Calculated properties

| compound | system | method | remark | result |
|---|---|---|---|---|
| β-Si3N4(0001) with 6.0 NH2 and 6.0 NH per nm² | reaction N-H* + AlMe2(OiPr) → N-AlMe2* + iPrOH (first ligand exchange), 1.50 nm² cell | r2SCAN+rVV10 | not checked against measurements | adsorption energy before reaction (negative if bound) -1.87 eV; reaction energy (from the separated reactants to the separated products) 0.24 eV; reaction energy (from the separated reactants to the separated products, at the best site found) -0.22 eV; reaction energy (from the separated reactants to the adsorbed products, before desorption) -1.07 eV; desorption energy of the gaseous product 1.31 eV |
| clean Si0.5Ge0.5(001)-2×1, strained to the lattice of Si (−2.0%) | reaction SiH4(g) → SiH3* + H* (dissociative adsorption) at the two atoms of one dimer (bare Si and bare Si), 2.36 nm² cell | r2SCAN+rVV10 | not checked against measurements; one random arrangement of the alloy | adsorption energy before reaction (negative if bound) -0.51 eV; reaction energy (from the separated reactants to the product) -2.18 eV |